Calculated properties

When marcasite-type RuN2 is calculated with optPBE-vdW, the density of states within about 0.4 eV of the Fermi level is 0.511 states/eV per atom. We ran DFT-HSE06 on HoCuS2 (Pnma) (remark: not the ground state) and found that its net magnetic moment is 1.00 μB/atom. When Cl substituting for Se in Rh2AgSe4 (I41/amd) (1 in 16) is calculated with PET-OMat-S (machine-learned potential), the substitution energy is -0.51 eV. When Ca5ZnO6 (C2/m) is calculated with DFT-PBEsol (remark: without LO-TO splitting), the highest zone-center phonon frequency is 486 cm-1. When VAu (P4/nmm) is calculated with DFT-r2SCAN, the density of states within about 0.4 eV of the Fermi level is 1.037 states/eV per atom. We ran DFT-HSE06 on a substitutional In impurity at the Pt site (In_Pt) in B20 PtAl (1/16 substitution) and found that its substitution energy is 3.12 eV. We ran DFT-r2SCAN on Au substituting for Mo (6-fold site) in Mo5Si3 (C2/c) (1 in 20) and found that its lattice constant a is 10.82 Å, its lattice constant b is 9.627 Å, its lattice constant c is 4.936 Å, its mean distance from the doped site to its 6 nearest neighbours is 2.584 Å and its change in volume per atom is 0.611 %. We ran rev-vdW-DF2 on a nanosheet of MnS2 (R-3m) (thickness of 2 layers) and found that its work function is 5.92 eV.